Computed values

Q: What does PBEsol give for CuCo6 in R-3m, #166?
A: The ΔH_f is 0.0 eV/atom.